DFT results

Y2ZnAlC [P4/mmm, #123] by PET-OMat-S (machine-learned potential) → formation energy from the elements -0.4 eV/atom
Ga2Zn [C2/m, #12] by HSE06 → formation energy from the elements 0.0 eV/atom
Y2HfP3 [I4/mmm, #139] by rev-vdW-DF2 → formation energy from the elements -1.6 eV/atom
Hf3NbPd2 [P4mm, #99] by mBEEF → formation energy from the elements -0.4 eV/atom
LaTi2NiPd [I4mm] by MS-B86bl → formation energy from the elements -0.4 eV/atom
Hf3S5Te [P3m1, #156] by optB88-vdW → formation energy from the elements -1.7 eV/atom
Ag2ZnGeTe4 [I-4] by r2SCAN+rVV10 (remark: doubtful: it includes the strain energy of another functional's geometry) → formation energy from the elements -0.2 eV/atom
ZnInSn [P4/nmm, #129] by r2SCAN → formation energy from the elements 0.2 eV/atom
Eu3MgSe2Te2 [R3m, #160] by PBEsol → formation energy from the elements -1.6 eV/atom
Cu5InSb [P4/mmm, #123] by PBEsol → formation energy from the elements 0.1 eV/atom
FrBaF3 [R3c, #161] by rev-vdW-DF2 (remark: doubtful: it includes the strain energy of another functional's geometry) → formation energy from the elements -3.5 eV/atom
Ga2InAsSb2 [Imm2, #44] by PBEsol → formation energy from the elements -0.1 eV/atom